First-principles data

When the lithium silver mercury bromide LiAgHgBr₄ (space group I4̄) is calculated with PBEsol, the elastic stiffness coefficient c33 is 14.31 GPa, the elastic stiffness coefficient c44 is 7.08 GPa, the Γ-point frequency of the computational cell's topmost phonon branch is 314.9 1/cm, the mixing enthalpy with respect to I4̄ Li₂HgBr₄ and I4̄ Ag₂HgBr₄ is 0.091 meV/atom, the polycrystalline Poisson's ratio ν (Hill average) is 0.340 and the aggregate compressional wave velocity VP is 1.942 km s⁻¹.